Task: estimate the HSE06 on r²SCAN geometries result for an O atom (bonded to 2 In and 1 Ga; 2.95 Å from the defect) at interstitial H (charge -1; as a hydroxyl; nearest metals Ga at 2.4 Å, Zn at 2.7 Å, In at 2.7 Å, Ga at 2.9 Å and Ga at 3.0 Å) in amorphous InGaZnO4 (remark: such values missed their lab check; a learned potential made the glass; metals trap two of the electrons, and in HSE06 such forms are almost never as stable as charge +1; includes a lasting rearrangement of the glass).
Answer: ¹⁷O QCC (C_Q) 5.10 MHz